First-principles data

A surface Hf atom (bonded to 5 O and F, and to F of the adsorbate; 3.4 Å below the adsorbate-free surface's top heavy atom) beside intact adsorbed CHF3 on amorphous HfO₂ with 6.7 F atoms/nm² (adsorbed at a surface density of 0.84 × 10¹⁴ per cm²) was studied in PBEsol ΔSCF on r2SCAN+rVV10 geometries (remark: its lab check passed, but had no case like this; one small patch, and a learned potential made the glass; the surface is metastable, as it has a lower form; less sure for a transition metal in a compound), where its core-level Hf 4f7/2 binding-energy shift (relative to the substrate's own line) equals 0.71 eV.
An O atom (bonded to C, and to 2 Mo of the surface; one of 2 alike) of intact adsorbed Cr(CO)6 on bare Mo(110) slab (adsorbed at a surface density of 0.89 × 10¹⁴ per cm²) was studied in r2SCAN on r2SCAN+rVV10 geometries, where its Bader charge of O (ground state) equals -1.16 e, its Bader charge of O (with the core hole, counting its charge) equals -0.77 e and its adsorbate's gain of Bader electrons with the core hole (which overstates the charge transfer) equals 0.80.
Within r2SCAN+rVV10//rev-vdW-DF2, the reaction Al(C2H5)F2* → Al(C2H5)F* + F* on Al-terminated Ni2Al3(10-11) (remark: this method puts whole depositions too far uphill) is found to have a reaction energy (each species adsorbed separately) of 0.36 eV.
A C atom (bonded to H, 2 C and Mg; one of 4 alike) of intact adsorbed MgCp2 on clean (101̄0)-oriented GaN surface (adsorbed at a surface density of 1.01 × 10¹⁴ per cm²) was studied in PBEsol ΔSCF on r2SCAN+rVV10 geometries (remark: its lab check passed, but had no case like this; partly dissociated, with a bond stretched by over 18%), where its core-level C 1s binding energy (from the vacuum level of the adsorbate-free surface, calibrated to one measured line) equals 289.76 eV.
An O atom (bonded to 1 Ga and 3 Zn at 1.85 to 2.32 Å) in amorphous gallium-zinc oxide (1:2 Ga:Zn) (defect-free quenched configuration #3) was studied in HSE06 on r2SCAN geometries (remark: such values missed their lab check; a learned potential made the glass), where its quadrupole coupling C_Q of ¹⁷O equals -3.59 MHz.
N on O's site in amorphous InGaZnO4 of low density (4.75 g/cm³) (at an O site originally bonded to Ga at 1.84 Å, In at 2.04 Å, In at 2.11 Å, Fermi level at the conduction band minimum, against ½N2 and ½O2) was studied in HISS (remark: a learned potential made the glass; not checked against measurements, and a related check on crystals missed; one site in one model), where its formation energy (charge +1) equals 5.46 eV.
Within HSE06 on r2SCAN geometries, a Zn atom (bonded to 4 O; 3.79 Å from the defect) at an O vacancy (charge 0; the missing O was bonded to 1 Ga and 2 Zn; nearest metals Ga at 1.5 Å, Zn at 1.5 Å, Zn at 1.8 Å, Ga at 3.1 Å and Zn at 3.2 Å) in amorphous gallium-zinc oxide (1:5 Ga:Zn) (remark: such values missed their lab check; a learned potential made the glass) is found to have a quadrupole coupling C_Q of ⁶⁷Zn of 22.8 MHz.
the reaction AlH3(N(CH3)3)* → AlH2(N(CH3)3)* + H* on Ru(0001) precovered with 1.3 hfac per nm² (1.59 nm² cell, hfac: hexafluoroacetylacetonate) was studied in RPBE//rev-vdW-DF2 (remark: the clean surface's value is doubtful; the clean surface's cell may differ in width), where its energy of the transition state less that on the clean surface, both relative to the gas equals -0.39 eV.
Within HISS + transition-state theory with r2SCAN prefactors, interstitial H in a non-crystalline In-Ga-Zn mixed oxide (In:Ga:Zn = 2:1:3 by moles of metal) (mean of the values at the individual sites) (remark: a learned potential made the glass; not checked against measurements; leaves out hops that are too fast for the theory, which lowers the mean) is found to have a log10 of the lowest-barrier hop's rate per second (charge +1, the proton moves to another O, at 250 °C) of 7.6 and a log10 of the lowest-barrier hop's rate per second (charge +1, the proton moves to another O, at 400 °C) of 8.8.
The etch step (*N)2SiF2 + HF(g) + HF(g) → (*N)SiF3 + *NH + HF(g) (HF breaking the Si-N back bond, with a second HF as the proton's relay; once the site has reacted with 1 HF; the site also has a dative bond to *NH2) on (0001) surface of β-Si₃N₄ with 6.0 NH₂ nm⁻² and 6.0 NH nm⁻² (in-plane supercell area: 1.50 nm2) was studied in ωB97M-V//r2SCAN+rVV10 (remark: r2SCAN+rVV10 missed its lab check on barriers; a barrierless path may exist; a higher saddle may lie on the way; a lower path may exist; the saddle covers only a later part of the step; the saddle covers only part of the step), where its reverse barrier (from the adsorbed products) equals 0.86 eV.
Within r2SCAN+rVV10, the etch step H2O2(g) → H2O (near the surface, with no covalent bond to it) + O (on the site's own Si and its neighbour Si), with the surface's Si-Si parted (the first reaction of H2O2 near the Si-Si back bond of (*Si)(*SiH)SiF2; once the site has reacted with 1 HF) on Si(110), with one H on each top Si atom (1.25 nm² cell) (remark: its k-points omit Γ, so the gap may be too wide) is found to have a highest occupied level of the slab (before the step, relative to vacuum) of -5.50 eV and a lowest unoccupied level of the slab (before the step, relative to vacuum) of -3.45 eV.
Within DFT-PBEsol, IrAl₃ (P6₃/mmc) (Na₃As-type phase, stretched in the [101̄0] direction under uniaxial stress conditions) (remark: not checked against measurements; the crystal gives way abruptly) is found to have an engineering tensile strain at the peak stress of 11.9 %.
Within PBEsol at r2SCAN's lattice, Cl_C–B_C in 4H-carborundum (P6₃mc) (4H polytype, charge -2, C1 symmetry, local vibrational mode: the only one, mainly a stretch of Si-B) (remark: may lie within the host's longitudinal optical band) is found to have a harmonic wavenumber of 956 cm-1.
The recoil ejection of GeCl3 from the surface of Cl/Ge(100) at a coverage of 9.4 nm⁻² (substrate initially bare with p(2×2) buckled dimers) (2.729 eV center-of-mass recoil of GeCl₃ along the outward normal, with its Ge atom 1.39 Å below the highest atom and 1 Ge-Ge bond to the substrate, cell area 1.28 nm², T = 0 K, one trajectory) was studied in r2SCAN molecular dynamics (remark: may be off, as the trajectory didn't conserve energy well), where its greatest force pulling the GeCl3 back equals 1.54 eV/Å, its rise of the GeCl3 at the greatest force equals 0.820 Å, its angle of its flight from the normal (as the GeCl3 comes clear) equals 37 degrees, its kinetic energy of its lateral motion (as the GeCl3 comes clear) equals 0.04 eV, its kinetic energy of its rotation and vibration (as the GeCl3 comes clear) equals 0.02 eV and its kinetic energy of the slab (as the GeCl3 comes clear) equals 0.18 eV.
Within r2SCAN+rVV10//rev-vdW-DF2, CCCHCC adsorbed on Al/Co-terminated CoAl(110) precovered with 4.4 O per nm² (0.91 nm² cell) (remark: the same calculation in rev-vdW-DF2 missed its lab check on clean surfaces; the layer rearranges into a lower form than its reference; the slab's lower magnetic state isn't used) is found to have a formation energy (against CH4(g) and H2(g)) of 7.37 eV and a change in adsorption energy from the clean surface (positive if weaker) of -0.11 eV.
Liᵢ–B_Si in low quartz (silicon(IV) oxide) (charge -1, spin 1/2, about C1 symmetry, nucleus: Si with 4 O at 1.60 to 1.63 Å, 3.17 Å from the atom with the most spin) was studied in DD-PBE0 on HSE06 geometries (remark: this charge is never the stable one; the isotropic part lacks core polarization), where its isotropic ²⁹Si hyperfine coupling a equals -28.5 MHz and its axial ²⁹Si hyperfine coupling b (A∥ = a + 2b) equals -2.34 MHz.
An O atom (bonded to 3 In and 1 Ga; 3.73 Å from the defect) at an O vacancy (charge +2; the missing O was bonded to 4 In; nearest metals In at 2.1 Å, In at 2.4 Å, In at 2.4 Å, In at 2.7 Å and In at 3.6 Å) in amorphous In-Ga-Zn oxide (In:Ga:Zn = 10:1:1) was studied in DFT-r2SCAN (remark: such values missed their lab check; a learned potential made the glass), where its quadrupole coupling C_Q of ¹⁷O equals 3.85 MHz and its field-gradient asymmetry η equals 0.29.
Sr+Ta co-substituted ZrO₂ with the tetragonal P42/nmc structure (cation-site fractions: 6.25% Sr, 12.5% Ta) (0 GPa, Zr₂₆Ta₄Sr₂O₆₄ quasirandom supercell, single configuration) was studied in HSE06 on r2SCAN+rVV10 geometries (remark: the same calculation in r2SCAN+rVV10 missed its lab check; the tetragonal cell is distorted, and is tetragonal only on average), where its energy relative to the polar Pca21 phase equals 3.3 meV per formula unit.
Y_La–Si_La in hexagonal lanthanum(III) oxide (P3̄m1) (charge 0, spin 1/2, about Cs symmetry, nucleus: La with 7 O at 2.37 to 2.83 Å, 5.2 Å from the atom with the most spin) was studied in PBEsol on HSE06 geometries (remark: this charge is never the stable one; the isotropic part lacks core polarization), where its isotropic ¹³⁹La hyperfine coupling a equals -1.04 MHz and its axial ¹³⁹La hyperfine coupling b (A∥ = a + 2b) equals 3.72 MHz.
A loss peak (mostly the bend of OH bonded to three Al) in the infrared difference spectrum (after less before, reacting groups only, field normal to the surface, 20 cm-1 line width) of the step O-H* + HfCl4 → O-HfCl3* + HCl on amorphous Al₂O₃ with 7.2 OH/nm² (slab model with a cell area of 1.1 nm²) was studied in r2SCAN+rVV10 (remark: not checked against measurements; one small patch, and a learned potential made the glass; other bonds also changed, which the equation doesn't show; the product may have lower forms), where its infrared intensity lost (per cell, as that of one line of the same height) equals 12 km/mol.
I-covered Nb(110) at a coverage of 1.1 I atoms/nm², starting from the clean surface (in-plane supercell area: 0.92 nm2) was studied in r2SCAN+rVV10, where its mean Bader charge (added I bonded to 4 Nb) equals -0.58 e and its mean I-Nb bond length (added I bonded to 4 Nb) equals 3.029 Å.
the aqueous equilibrium [Mn(C2H7O7P2)(H2O)4]⁺ ⇌ [Mn(C2H6O7P2)(H2O)4] + H⁺ (ligand, in any protonation state: 1-hydroxyethane-1,1-diphosphonate) was studied in PBE0-D3(BJ)/SMD//B3LYP-D4 with no outer waters and a literature proton hydration energy (remark: the same calculation in ωB97M-V/SMD missed its lab check; the method's mean absolute error on like measurements is 4.1 log units), where its pKa at 25 °C equals -0.5.
AlH(CH₃)₂ on Al/Ir-terminated IrAl(110) in the presence of preadsorbed CH₃ (7.8 × 10¹⁴ cm⁻²) (periodic surface cell of 1.02 square nanometres) was studied in r2SCAN+rVV10//rev-vdW-DF2 (remark: the same calculation in rev-vdW-DF2 missed its lab check on clean surfaces; an adsorbed state may be short-lived), where its adsorption energy (negative if bound) equals -0.69 eV.
An O atom (bonded to 3 In and 1 Zn; to 4 In and 1 Zn without the defect; 3.60 Å from the defect) at an O vacancy (charge 0; the missing O was bonded to 2 In and 1 Zn; nearest metals In at 1.2 Å, In at 2.1 Å, Zn at 2.2 Å, Zn at 3.1 Å and In at 3.4 Å) in amorphous In-Zn oxide (In:Zn = 5:1) was studied in DFT-r2SCAN (remark: not checked against measurements; a learned potential made the glass; with the core hole its sign may differ), where its initial-state O 1s binding-energy shift (relative to its element's mean in the defect-free film) equals -0.05 eV and its initial-state O 1s binding-energy shift (relative to the same atom without the defect) equals -0.23 eV.